Crystal & System & Functional & Remark & Reaction energy relative to isolated adsorbed species, without coadsorbate interactions [eV] \\
\hline
CH3OH* to CH3* + OH* conversion on an acac-precovered Rh(111) surface (1.3 acac per nm²) & 1.57 nm² cell, acac: acetylacetonate & RPBE//rev-vdW-DF2 & not checked against measurements & 0.25 \\